Formula; Symmetry; Case; Method; Remark; Result
HfZrO4; Pc; C on O's site next to La on Zr's site, an ordered alloy; PBE0; the host may rearrange around C_O–La_Zr(+3); charge-state transition level (+1/+3) referenced to the VBM 3.30 eV
Ga2HfBr6; P-31m, trigonal; -; r2SCAN+rVV10; -; "ionisation energy I of the free-standing layer 6.17 eV; monolayer electron affinity 3.55 eV; vertical distance between the top and bottom atoms of a layer 3.04 angstrom; layer strain upon isolation from the bulk 0.4 %; centre-to-centre layer separation in the crystal 6.21 angstrom; minimum interlayer atom–atom distance 3.82 angstrom"
BaTi0.762Sn0.238O3; Pm-3m; random alloy; r2SCAN; -; mean atomic volume 13.2 Å^3/atom
Mn5Ga2B2; Cmce, orthorhombic; (100) face, top layer Ga, then 2 Mn; r2SCAN; -; vacuum work function 4.58 eV
CoPdPt2O6; Cmmm, orthorhombic; (021) face, top layer 2 O, then O; r2SCAN+U; -; calculated band gap at the surface 0.47 eV
KAsF6; R-3m; Ge on As's site; r2SCAN with HSE06 band edges; further charges may be stable; "N_unpaired (q = 0) 1; N_unpaired (q = -1) 0.00"
YSc; Pmma, orthorhombic; (101) face, top layer a half-occupied layer of Sc, then Sc and, on the other side, top layer a half-occupied layer of Sc, then Y; r2SCAN; -; "averaged surface energy E_surf 1.22 J m-2; half the trace of the mean surface stress tensor (tensile positive) 0.5 N/m"
CsNaTiO3; Cmcm; N on O's site, site 8e at 0.29 0 0, in the growth that favours it most; r2SCAN with HSE06 band edges; -; "E_f(q = +3, EF = E_VBM) -0.48 eV; E_f(q = +2, EF = E_VBM) -0.83 eV; E_f(q = +1, EF = E_VBM) 0.39 eV; E_f(q = 0, EF = E_VBM) 2.11 eV; E_f(q = -1, EF = E_VBM) 4.33 eV"
Sc2Te0.75S2.25; Fddd, orthorhombic; random substitutional alloy; r2SCAN+rVV10; -; "heat of mixing 38.5 meV/atom; regular-solution coefficient of the mixing energy 0.342 eV per shared site; mass per unit volume 3.70 g cm⁻³; relative excess volume V^E/V_Vegard 0.5 %"
Mn5Si2; P4_12_12, tetragonal; (110) face, top layer Mn8Si2, then Mn; r2SCAN; -; surface energy σ 1.62 J m-2
BaMnSbF; P4/nmm, tetragonal; (102) face, top layer MnF, then Sb, from the bulk band edges; HSE06; -; VBM depth below vacuum 3.90 eV
tetragonal SrTiO3; I4/mcm, tetragonal; Ti_Sr; r2SCAN with HSE06 band edges; "further charges may be stable; By its imaginary polar vibration the perfect crystal would distort at 0 K, and these numbers are for the undistorted form"; "E_ZPL (hole capture, initial charge +1) 2.74 eV; reorganisation energy λ for hole capture by a centre of charge +1 0.79 eV; mean phonon energy ħω for hole capture at q = +1 70 meV; Huang–Rhys factor S (lower bound, hole capture, q = +1) 11.3; classical energy barrier for hole capture by multiphonon emission at charge +1 1.19 eV; luminescence band maximum for radiative capture of a hole by the defect with charge +1 1.94 eV"